compound	case	theory	remark	result
O vacancy in the interfacial region of orthorhombic Hf₀.₅Zr₀.₅O₂(100) on amorphous Al₂O₃	1.0 Å from interface 2 in a-Al₂O₃, coordinated by 2 Al and 1 Zr	TASK	one site in one model; a lower structure may be missing; the same calculation in HSE06 missed its lab check	effective correlation energy U_eff at charge state +1 0.41 eV
O_i in a-Ga-Zn-O (Ga:Zn = 1:2)	peroxide site (stable at charge 0), O(1) coordinated by Zn 1.96 Å, Ga 1.98 Å, O(2) by Ga 1.89 Å, Zn 2.08 Å	HISS	a learned potential made the glass; not checked against measurements, and a related check on crystals missed; a single hole may be bound too weakly; one site in one model	U_eff -0.63 eV
near-interface N vacancy in Si₃N₄/GaN(1-100)	d = 1.6 Å from interface 2 into GaN, NN: 4 Ga	HISS	one site in one model; not converged with the cell's size; the same calculation in HSE06 missed its lab check	effective correlation energy U_eff at charge state +2 -0.12 eV
nitrogen vacancy near the Si₂N₂O/Si(001) interface	at a depth of 2.4 Å in amorphous Si₂N₂O from interface 1, 3-fold coordinated by Si	TASK	one site in one model; the defect moves or rebonds away from this site; the same calculation in HSE06 missed its lab check	effective correlation energy U_eff at charge state 0 -0.81 eV
H interstitial near the Al₂O₃–Si(001) interface	0.8 Å into the Si from interface 1, the upper (001) face of Si against Al2O3, bonded to 1 O at charge +1, bonded to 1 Si at charge -1	HSE06	one site in one model; its rebonding leaves an atom further out short of a bond; its depth differs with its charge; this method missed its lab check	effective correlation energy U_eff at charge state 0 -0.94 eV
interstitial C near the interface of nitrided SiO2 on 4H-SiC(11-20)	0.9 Å into the 4H-SiC from interface 2, bonded to 1 C + 2 Si at charge +2, bonded to 4 Si at charge -2	HSE06	one site in one model; the defect moves or rebonds away from this site; not converged with the cell's size; this method missed its lab check	effective correlation energy U_eff at charge state 0 1.38 eV; effective correlation energy U_eff at charge state -1 -0.56 eV
In on Al's site near the interface of amorphous Al2O3 on amorphous InGa3Zn2O8	2.3 Å into the amorphous Al2O3 from interface 2, at a site bonded to 4 O	HISS	one site in one model; involves a charge at which the stack's own anions bond to each other; the same calculation in HSE06 missed its lab check	effective correlation energy U_eff at charge state +1 -0.31 eV
vacant O site near the interface of the Al₂O₃/SiO₂ stack on the (001) face of Si	interface no. 4, lower (001) face of Si/amorphous SiO₂, 1.4 Å from the interface into the SiO₂, site coordinated by 2 Si	r²SCAN	one site in one model; the same calculation in HSE06 missed its lab check	effective correlation energy U_eff at charge state 0 1.93 eV
Hf-for-Si substitution near the HfO₂/Si(001) interface	1.3 Å into the Si from interface 2, the lower (001) face of Si against HfO2, at a site bonded to 4 Si	HSE06	one site in one model; includes a wider rearrangement of the stack	effective correlation energy U_eff at charge state -1 -0.10 eV
substitutional S on the O site near the interface of amorphous HfO₂ on monolayer MoS₂	at a depth of 1.4 Å in amorphous HfO₂ from interface 2, 3-fold coordinated by Hf	HSE06+D3(BJ)	one site in one model; a nearby site is lower; a lower state of another sort isn't counted; includes a wider rearrangement of the stack; its depth differs with its charge; this method missed its lab check	effective correlation energy U_eff at charge state +3 -0.80 eV
near-interface H interstitial at coherently strained In₀.₅Ga₀.₅As on InP(001)	3.1 Å deep on the In₀.₅Ga₀.₅As side of interface 1, q = +1 bonds to 1 As, q = -1 bonds to 1 Ga	r²SCAN	one site in one model; its depth differs with its charge; the same calculation in HSE06 missed its lab check	effective correlation energy U_eff at charge state 0 -0.54 eV
silicon monovacancy near the interface of HfSiO₄ with the (001) face of silicon	on the Si side, 1.8 Å from interface 1 (HfSiO₄ on the top (001) face of Si), site with 4 Si nearest neighbors	HISS	one site in one model; a nearby site is lower; a lower state of another sort isn't counted; the defect moves or rebonds away from this site; includes a wider rearrangement of the stack; the same calculation in HSE06 missed its lab check	effective correlation energy U_eff at charge state +1 0.89 eV